Si: silicon with 3 N added, in charge state +1, structure 472684 by r2SCAN => energy difference ΔE with respect to the starting configuration -4.50 eV